| formula | space group | method | remark | result |
|---|---|---|---|---|
| Li2GaBO4 | Pmn21 | r²SCAN | - | crystallographic density D_x 3.75 g/cm^3; E_coh 5.30 eV atom⁻¹ |
| Cr2GeS4 | P2/m, No. 10 | r2SCAN+rVV10 | the magnetic order is undecided | largest local moment 2.88 μ_B; spontaneous magnetization 0.55 T; absolute value of the spin polarization at E_F 75 %; energy by which FM order is favored over the best competing order 3.3 meV per magnetic atom |